[DFT-HSE06] Cu2Na3RbAs2 [No. 6]: theoretical Eg (direct) = 1.43 eV, theoretical band gap in the presence of spin-orbit coupling = 1.05 eV
[DFT-HSE06] ZnHgBaF6 [No. 149]: theoretical Eg (direct) = 5.10 eV, theoretical band gap in the presence of spin-orbit coupling = 4.87 eV, theoretical minimum direct band gap with spin-orbit coupling = 4.97 eV
[DFT-HSE06] NbO5P [No. 62]: theoretical Eg (direct) = 4.91 eV, theoretical band gap in the presence of spin-orbit coupling = 4.85 eV
[DFT-HSE06] C13H16N2O2 [No. 9]: theoretical Eg (direct) = 4.02 eV, theoretical band gap in the presence of spin-orbit coupling = 4.02 eV
[DFT-HSE06] HgC4N2H4Cl2 [No. 12]: theoretical Eg (direct) = 3.75 eV, theoretical band gap in the presence of spin-orbit coupling = 3.45 eV, theoretical minimum direct band gap with spin-orbit coupling = 3.71 eV
[DFT-HSE06] Bi5Nb2O12 [C2/m]: theoretical Eg (direct) = 1.75 eV
[DFT-HSE06] InAg2CaF8 [No. 10]: theoretical Eg (direct) = 0.44 eV
[DFT-HSE06] K2VSeS2 [P-1]: theoretical Eg (direct) = 2.13 eV, theoretical band gap in the presence of spin-orbit coupling = 1.94 eV
[DFT-HSE06] CrK2Cl4 [No. 123]: theoretical Eg (direct) = 4.74 eV
[DFT-HSE06] HfF4 [No. 141]: theoretical Eg (direct) = 9.07 eV, theoretical band gap in the presence of spin-orbit coupling = 9.05 eV, theoretical minimum direct band gap with spin-orbit coupling = 9.06 eV
[DFT-r2SCAN] K3Na3HgF8 [R-3m]: theoretical Eg (direct) = 3.80 eV, theoretical band gap in the presence of spin-orbit coupling = 3.69 eV
[DFT-HSE06] K3CaP2O8 [No. 12]: theoretical Eg (direct) = 1.61 eV
[DFT-HSE06] ordered Sr0.75Ca0.25Po [No. 65]: theoretical Eg (direct) = 2.16 eV, theoretical band gap in the presence of spin-orbit coupling = 1.32 eV, theoretical minimum direct band gap with spin-orbit coupling = 1.32 eV
[DFT-HSE06] Ag2TcCl4F2 [C2/m]: theoretical Eg (direct) = 2.73 eV
[DFT-HSE06] Ag3K2CsSb2 [No. 166]: theoretical Eg (direct) = 1.58 eV, theoretical band gap in the presence of spin-orbit coupling = 1.44 eV, theoretical minimum direct band gap with spin-orbit coupling = 1.44 eV
[DFT-HSE06] WCs2BrF6 [No. 12]: theoretical Eg (direct) = 2.12 eV
[DFT-HSE06] VF3 [No. 88]: theoretical Eg (direct) = 3.00 eV
[DFT-HSE06] Mg2ZnCrN4 [I-42m]: theoretical Eg (direct) = 2.83 eV, theoretical band gap in the presence of spin-orbit coupling = 1.90 eV
[DFT-HSE06] SrNiSe2O8 [No. 148]: theoretical Eg (direct) = 5.35 eV
[DFT-HSE06] tetragonal TlInTe2 [I4/mcm]: theoretical Eg (direct) = 1.08 eV, theoretical band gap in the presence of spin-orbit coupling = 0.84 eV, theoretical minimum direct band gap with spin-orbit coupling = 0.87 eV; vs lab value: band gap 0.86 eV (indirect)
[DFT-HSE06] Mn5Zn4Te3O18 [No. 15]: theoretical Eg (direct) = 1.95 eV, theoretical band gap in the presence of spin-orbit coupling = 1.95 eV
[DFT-HSE06] Ru2PtO6 [No. 164]: theoretical Eg (direct) = 1.41 eV
[DFT-HSE06] CuPrSrSe2S [No. 63] (remark: 4f levels left out): theoretical Eg (direct) = 2.17 eV
[DFT-HSE06] Ta4SrS8 [No. 12]: theoretical Eg (direct) = 0.28 eV
[DFT-HSE06] Mn2Pb2O5 [No. 62]: theoretical Eg (direct) = 1.74 eV, theoretical band gap in the presence of spin-orbit coupling = 1.74 eV
[DFT-HSE06] IrAlInO6 [No. 163]: theoretical Eg (direct) = 1.80 eV
[DFT-HSE06] TmCaCsBr6 [No. 149] (remark: 4f levels left out): theoretical Eg (direct) = 6.10 eV
[DFT-HSE06] Ga2BaTe4 [No. 125]: theoretical Eg (direct) = 1.15 eV, theoretical band gap in the presence of spin-orbit coupling = 0.89 eV, theoretical minimum direct band gap with spin-orbit coupling = 0.89 eV
[r2SCAN+rVV10] Pb3O4BF [No. 57]: theoretical Eg (direct) = 2.57 eV, theoretical band gap in the presence of spin-orbit coupling = 2.45 eV
[DFT-HSE06] AgTlF2 [No. 38]: theoretical Eg (direct) = 2.40 eV, theoretical band gap in the presence of spin-orbit coupling = 2.13 eV, theoretical minimum direct band gap with spin-orbit coupling = 2.29 eV
[DFT-HSE06] CrPbCs2Cl6 [No. 87]: theoretical Eg (direct) = 2.62 eV, theoretical band gap in the presence of spin-orbit coupling = 2.50 eV
[DFT-HSE06] LaTeF [No. 129]: theoretical Eg (direct) = 1.33 eV, theoretical band gap in the presence of spin-orbit coupling = 1.01 eV, theoretical minimum direct band gap with spin-orbit coupling = 1.01 eV